First-principles data

compound & symmetry & theory & DMFT optical spectral weight below 0.5 eV relative to band theory [%] & visible light transmittance of a 10 nm metal film (DMFT) [%] & flat-surface solar absorptivity calculated by DMFT [%] & DMFT absorption coefficient at 5000 nm [per μm] & 5000 nm optical reflectivity within DMFT [%] & paramagnetic gap from the DMFT optics calculation [eV] \\
\hline
NiTi₆N₄ & Cmcm & r2SCAN+DMFT at 600 K with no U on the anions & 83 & 31 & 43.2 & 28.4 & 85 & 0.0 \\
Ti8ON7 & Fm-3m & r2SCAN+DMFT at 600 K with no U on the anions & 92 & 55 & 29.3 & 43.4 & 92 & 0.0 \\
HfTi₅N₅ & C2/m & r2SCAN+DMFT at 600 K with no U on the anions & 98 & 34 & 36.7 & 35.9 & 90 & 0.0 \\
ScTiO & P4/nmm & r2SCAN+DMFT at 600 K with no U on the anions & 97 & 48 & 46.2 & 33.7 & 90 & 0.0 \\